Calculated properties

Crystal  Symmetry  Theory  Compression modulus [GPa]  experimental value
Y3AlO6  Cmc2_1  r2SCAN  152  -
SrCaScN2  P3m1  r2SCAN  56  -
BaBi6O  P-3m1  r2SCAN  25  -
chalcopyrite CuAlSe2  I-42d  r2SCAN  72  bulk modulus 84 GPa (chalcopyrite)
ScZrNb2N4  R-3m  r2SCAN  280  -
Li3Pt4Ge  R-3m  r2SCAN  144  -
CaVO3  Pnma  r2SCAN+U  92  -
BaInP2N5  P2_12_12_1  r2SCAN+rVV10  124  -
Rb3MoO4  P2_1/c  r2SCAN+U  29  -
Sc3ZnAl7Ge  P-1  r2SCAN  92  -
Ac2O2S  P-3m1  r2SCAN  94  -
KGaSnSi4P2  P3m1  r2SCAN+rVV10  60  -
KVCl6  C2/c  r2SCAN+rVV10  19  -
Rb2V2WTeO12  C2  r2SCAN+U  91  -
CdVO3  Cmcm  r2SCAN+U  108  -
AgGaSiS4  I-4  r2SCAN  44  -